Calculated properties

We ran r²SCAN on GaVO4 in I-4, tetragonal and found that its E_form is -2.30 eV atom⁻¹.

We ran HSE06 on CoPtB2 in Amm2, orthorhombic and found that its E_form is 0.02 eV atom⁻¹.

We ran r²SCAN on RbCsSc2Se4 in P-6m2 and found that its E_form is -1.86 eV atom⁻¹.

When ScIn2AlN4 in C2/m is calculated with PET-OMat-S (machine-learned potential), the E_form is -0.56 eV atom⁻¹.

When HfNb in P2_1/m, monoclinic is calculated with PET-OMat-S (machine-learned potential), the E_form is 0.06 eV atom⁻¹.

We ran GGA-PBEsol on PdCoIn2 in Fm-3m, cubic and found that its E_form is -0.16 eV atom⁻¹.

When quaternary Heusler CrFeCoGe in F-43m, cubic is calculated with LDA, the E_form is -0.14 eV atom⁻¹.

We ran GGA-PBEsol on LaAgPdAu in Pmmm and found that its E_form is -0.42 eV atom⁻¹.

We ran r²SCAN+SOC on CaPd2Au4 in I4/mmm, tetragonal and found that its E_form is -0.46 eV atom⁻¹.

When TlCuTe in P4/nmm is calculated with r²SCAN+rVV10, the E_form is -0.15 eV atom⁻¹.

When ordered Mg0.25Cd0.5Zn0.25O in Cm, monoclinic is calculated with SCAN (remark: doubtful: it includes the strain energy of another functional's geometry), the E_form is -1.72 eV atom⁻¹.

We ran PET-MAD-S 1.6 (machine-learned potential) on SnHg3S4 in P-43m and found that its E_form is -0.18 eV atom⁻¹.

We ran PET-MAD-S 1.6 (machine-learned potential) on Cu2Zn3 in R-3m, rhombohedral and found that its E_form is -0.11 eV atom⁻¹. When Cu2Zn3 (phase not stated) is measured, the formation enthalpy is -16 kcal/mol, or -0.139 eV/atom (298 K).

When BTe in R-3m is calculated with RPA@r²SCAN, the E_form is 0.07 eV atom⁻¹.

We ran LDA on Ni2MgSb in Fm-3m and found that its E_form is -0.29 eV atom⁻¹.

When MnPt5 in P4/mmm is calculated with MACE-MPA-0 (machine-learned potential) (remark: not the ground state), the E_form is -0.17 eV atom⁻¹.

When BeCdZn2S4 in R3m, rhombohedral is calculated with GGA-PBEsol, the E_form is -0.78 eV atom⁻¹.

We ran HSE06 on La2GeMoO8 in I-4, tetragonal and found that its E_form is -2.71 eV atom⁻¹.

We ran HSE06 on NaTlSSe in I2_12_12_1, orthorhombic and found that its E_form is -0.65 eV atom⁻¹.

We ran GGA-PBEsol on Y2PtZn in P4/mmm, tetragonal and found that its E_form is -0.79 eV atom⁻¹.

We ran LDA on Sr2PtAl2Ga in P-6m2, hexagonal and found that its E_form is -0.59 eV atom⁻¹.

We ran AM05 on PtAuNi2Si2 in P3m1 and found that its E_form is -0.38 eV atom⁻¹.

When RuPdSi2 in Pmc21 is calculated with HSE06, the E_form is -0.78 eV atom⁻¹.

We ran vdW-DF-C09 on ordered In0.2Al0.4Ga0.4P0.2As0.8 in Cm, monoclinic (remark: doubtful: it includes the strain energy of another functional's geometry) and found that its E_form is -0.36 eV atom⁻¹.